Calculated properties

A (100)-oriented surface of KRh$_2$P$_2$ [I4/mmm] (7.8 Å thin film) was studied in r²SCAN, where its surface energy γ equals 1.12 J m-2. A (11-20)-oriented surface of RuIrNi$_2$Al$_4$ [R-3m] (10.4 Å thin film) was studied in SOGGA (remark: doubtful: it includes the strain energy of another functional's geometry), where its surface energy γ equals 2.04 J m-2. Within r²SCAN, a (11-20)-oriented surface of SrCaNI [R-3m] (5.8 Å thin film) is found to have a surface energy γ of 0.66 J m-2. A (100)-oriented surface of Co$_7$Cu [Imm2] (4.9 Å thin film) was studied in GGA-PBEsol, where its surface energy γ equals 2.83 J m-2. A (100)-oriented surface of ThPt$_2$B$_2$C [I4/mmm] (3.8 Å thin film) was studied in GGA-PBEsol, where its surface energy γ equals 2.05 J m-2. A (010)-oriented surface of Ti$_2$Pd$_3$ [Cmcm] (7.0 Å thin film) was studied in MEAM (force field), where its surface energy γ equals 2.15 J m-2. The (10-11) surface of LaY4Al2 [R-3m] (4.5 Å film) was studied in HSE (remark: doubtful: it includes the strain energy of another functional's geometry), where its surface energy γ equals 1.29 J m-2. Within r²SCAN, a (001)-oriented surface of GeSiO$_4$ [P-42$_1$m] (16.8 Å thin film) is found to have a surface energy γ of 2.78 J m-2.